Calculated properties

We ran DFT-PBEsol on titanium incorporated on the vanadium sublattice in ZrVF6 in #139 (1 in 4) and found that its energy of substitution is -0.93 eV.

When zinc incorporated on the aluminum sublattice in Zr10Al3Sb3 in #189 (1 in 6) is calculated with MACE-MPA-0 (machine-learned potential), the energy of substitution is 0.53 eV.